Simulation summary

r2SCAN+U gives CaFeF5 [C2/c] an average discharge voltage to a 1.5 V cutoff vs. Li metal of 2.85 V, a specific capacity for lithium down to 1.5 V of 421 mAh/g and a relative volume change upon reaction with lithium down to 1.5 V of -2 %.
r2SCAN meta-GGA predicts that Cu2As2O7 [C2/c] has an average discharge voltage to a 1.5 V cutoff vs. Li metal of 3.24 V, a specific capacity for lithium down to 1.5 V of 362 mAh/g, a relative volume change upon reaction with lithium down to 1.5 V of 26 % and a proportion of total capacity available from complete Cu reduction of 76 %.
r2SCAN meta-GGA predicts that lithium hexafluorobismuthate [R-3, No. 148] has an average discharge voltage to a 1.5 V cutoff vs. Li metal of 3.84 V, a specific capacity for lithium down to 1.5 V of 406 mAh/g and a relative volume change upon reaction with lithium down to 1.5 V of 25 %.
r2SCAN meta-GGA gives Bi<sub>2</sub>B<sub>3</sub>O<sub>10</sub>P [P1, No. 1] an average discharge voltage to a 1.5 V cutoff vs. Li metal of 2.64 V, a specific capacity for lithium down to 1.5 V of 251 mAh/g and a relative volume change upon reaction with lithium down to 1.5 V of 18 %.
r2SCAN meta-GGA predicts that Cu<sub>8</sub>AsP<sub>7</sub>O<sub>28</sub> [P1, No. 1] has an average discharge voltage to a 1.5 V cutoff vs. Li metal of 3.29 V, a specific capacity for lithium down to 1.5 V of 451 mAh/g, a relative volume change upon reaction with lithium down to 1.5 V of 31 % and a proportion of total capacity available from complete Cu reduction of 76 %.